First-principles data

formula; system; method; result
lithium and titanium co-doped AlN, hexagonal BN-like polymorph with planarity enforced, 2.08% and 4.17% of cation sites respectively; zero stress, one Al45Ti2LiN48 special quasirandom structure (SQS); r2SCAN+rVV10; "mean Bader charge of Al 2.53 e; mean Bader charge of Ti 2.07 e; mean Bader charge of Li 0.87 e; mean Bader charge of N -2.47 e"
layered hexagonal (held flat) Al0.75Sc0.25N with Ca on 4.17% of the cation sites and Hf on 4.17% of the cation sites; stress-free, one quasi-random Al32Sc12Hf2Ca2N48 cell; r2SCAN+rVV10; "mean Bader charge of Al 2.51 e; mean Bader charge of Hf 2.35 e; mean Bader charge of Sc 1.88 e; mean Bader charge of Ca 1.39 e; mean Bader charge of N -2.30 e"